* amorphous InGaZnO4 of low density (5.24 g/cm³), Zn atom (bonded to 4 O; 2.14 Å from the defect) at an O vacancy (charge 0; the missing O was bonded to 2 In and 2 Zn; nearest metals In at 1.7 Å, Zn at 1.9 Å, In at 2.1 Å, Zn at 2.1 Å and Ga at 3.4 Å): DFT-r2SCAN (remark: such values missed their lab check; a learned potential made the glass) quadrupole coupling C_Q of ⁶⁷Zn 34.6 MHz, field-gradient asymmetry η 0.68